Computed values

| crystal | space group | case | functional | work function [eV] |
|---|---|---|---|---|
| Sr₃MgIn₂ | No. 123 | (110) facet, film thickness 5.7 Å | r²SCAN | 2.60 |
| Y₂SiSe | No. 166 | (11-20) facet, film thickness 8.1 Å | mBEEF | 3.83 |